Simulation summary

When CaIrAl4Si2 (space group P4/mmm) is calculated with DFT-r2SCAN, the atomic volume is 17.9 Å³ per atom.
When orthorhombic Tl$_{4}$AtCl$_{3}$ (space group No. 65) is calculated with r2SCAN + spin-orbit coupling, the SOC-induced valence-band spin splitting is 0.00 meV, the linear-in-k valence-band spin-splitting parameter is 0.00 eV Å, the CB spin splitting is 0.00 meV and the linear spin-splitting coefficient of the conduction band is 0.00 eV Å.